Simulation summary

1. clean Cu2O(111) slab, surface Cu atom (bonded to O, and to F of the adsorbate; 1.1 Å below the adsorbate-free surface's top heavy atom; one of 4 alike) beside reacted NF3 (split into NO (with O from the slab, with no bond to the surface) and 3 × F (on Cu)), surface coverage 0.81 nm⁻²: HSE06 ΔSCF on r2SCAN+rVV10 geometries (remark: its lab check passed, but had no case like this; another termination may be more stable; the surface is metastable, as it has a lower form; includes a rearrangement of the slab; other products may be lower; less sure, as electrons probably drifted into a level that the hole pulls down; less sure for a transition metal in a compound) EB(Cu 2p3/2) − EB(substrate Cu 2p3/2) -0.59 eV
2. Al(111) (clean surface), Cu atom (in C5H7CuO2; bonded to O, and to 3 Al of the surface) of the adsorbed product of the step Cu(acac)2 → Cu(acac)* + acac*, surface coverage 0.91 nm⁻²: PBEsol ΔSCF on r2SCAN+rVV10 geometries (remark: not checked against measurements; the product may have lower forms; less sure for a transition metal in a compound) core-level Cu 2p3/2 binding-energy shift (relative to Cu bonded to 2 O and 2 C in gaseous Cu(hfac)(vtms), after adding the adsorbate-free surface's work function) -2.61 eV
3. Ir(111) (clean surface), Cu atom (in C5H7CuO2; bonded to 2 O, and to 3 Ir of the surface) of the adsorbed product of the step Cu(acac)2 → Cu(acac)* + acac*, surface coverage 0.98 nm⁻²: RPBE ΔSCF on r2SCAN+rVV10 geometries (remark: not checked against measurements; the product may have lower forms; less sure for a transition metal in a compound) core-level Cu 2p3/2 binding-energy shift (relative to Cu bonded to 2 O and 2 C in gaseous Cu(hfac)(vtms), after adding the adsorbate-free surface's work function) -2.48 eV